r2SCAN meta-GGA gives hexagonal Gd$_2$PdSi$_3$ [P6/mmm] a reflectance (450 nm) of 46 %, a reflectance (550 nm) of 49 %, a reflectance (633 nm) of 49 % and a reflectance (650 nm) of 48 %. HSE06 hybrid DFT predicts that monoclinic Na$_2$CuHgF$_6$ [P2$_1$/c] has a calculated band gap of 4.15 eV. r2SCAN meta-GGA predicts that InAl3N4 [Cm] has an electrons per atom (filled shells, In 5s) of 0.7, a band centre from the valence band top (filled shells, In 5s) of -5.99 eV, an electrons per atom (filled shells, In 5p) of 1.0, a band centre from the valence band top (filled shells, In 5p) of -2.92 eV, an electrons per atom (filled shells, Al 3p) of 0.8 and a band centre from the valence band top (filled shells, Al 3p) of -3.28 eV. r2SCAN meta-GGA gives tetragonal CoFeRhS$_4$ [P4$_1$22] a nearest neighbours (Co–S) of 2.22 Å, a nearest neighbours (Rh–S) of 2.37 Å and a nearest neighbours (Fe–S) of 2.41 Å. HSE06 hybrid DFT gives La3YSe6 [R-3] a calculated least direct gap of 3.23 eV, a calculated band gap with spin-orbit coupling of 3.07 eV and a calculated least direct gap with spin-orbit coupling of 3.10 eV. r2SCAN meta-GGA predicts that triclinic MgTiSiO$_5$ [P1] has an electron mass (at 4° from b) of 2.1 m_e, an electron mass (at 20° from c) of 7.0 m_e and an electron mass (at 5° from the normal to the bc plane) of 34 m_e. r2SCAN meta-GGA gives LiCuSnO4 [C2/m] an electrons per atom (filled shells, Cu 3d) of 9.0, a band centre from the valence band top (filled shells, Cu 3d) of -3.31 eV, an electrons per atom (filled shells, Sn 5s) of 0.6, a band centre from the valence band top (filled shells, Sn 5s) of -6.47 eV, an electrons per atom (filled shells, Sn 5p) of 0.9 and a band centre from the valence band top (filled shells, Sn 5p) of -4.07 eV. r2SCAN+rVV10 gives Sr2AuP2 [C2/m] a formation energy of -1.06 eV/atom.